Computed values

GGA-PBE gives Ge₂Si₂Sn (space group Cm) (remark: doubtful: it includes the strain energy of another functional's geometry) a formation enthalpy of 0.08 eV atom⁻¹.